Simulation summary

PBE+U gives Co3BiNa4O8 in R-3m a maximum local spin moment of 2.560 μB. DFT-PBEsol gives VMg4O5 in I4/m (spins up-up-down) a maximum local spin moment of 2.510 μB and an energy relative to the ferromagnetically initialized solution of -63.61 meV per V atom. DFT (LDA) predicts that MnCa2Se3 in Cmcm (spins ferromagnetic) has a maximum local spin moment of 4.019 μB. DFT-PBEsol gives UCu2F6 in P321 a maximum local spin moment of 1.781 μB. r2SCAN+rVV10 predicts that Mn3As2O8 in P-1 (remark: not the ground state) has a maximum local spin moment of 4.331 μB. When NiTiO3 (R-3) at ambient pressure is measured, the ordered moment is 2.3 μB (for Ni, neutron diffraction). DFT (LDA) predicts that ilmenite NiTiO3 in R-3 (at 12 GPa) has a maximum local spin moment of 1.467 μB. B3PW91 predicts that UO2Br in Cmcm has a maximum local spin moment of 1.068 μB. PBEsol+SOC gives TaCrSr2O6 in P4/mbm (spins ferromagnetic) a maximum local spin moment of 2.606 μB and a magnitude of the largest atomic orbital magnetic moment of 0.049 μB.